DFT results

r²SCAN with HSE06 band edges run on C in Fd-3m, interstitial Fe finished: unpaired electrons (charge +2) = 0.00, unpaired electrons (charge +1) = 1, unpaired electrons (charge 0) = 2, unpaired electrons (charge -1) = 1